Computed values

With RPBE, we obtain for cobalt aluminide (Pm-3m, #221) ([001] shear on (110) at fixed hydrostatic p = 4 GPa, other σij relaxed, σ and ε taken with respect to the unsheared state at p) (remark: not checked against measurements) an ideal shear strength (first peak of the true stress) of 22.0 GPa and an engineering shear strain at the peak stress of 28 %.
With HSE06 on r²SCAN geometries (VASP), we obtain for N_Si at the (111) extrinsic stacking fault in silicon (Fd-3m, #227) (q = 0, incl. its charge carrier as under heavy doping, this site minus the bulk site) (remark: not checked against measurements; the cell has little or no gap) a site energy (1.2 Å from the fault's middle, in cubic stacking) of -0.057 eV, a site energy (2.0 Å from the fault's middle, in hexagonal stacking) of -0.002 eV and a site energy (5.1 Å from the fault's middle, in cubic stacking) of -0.067 eV.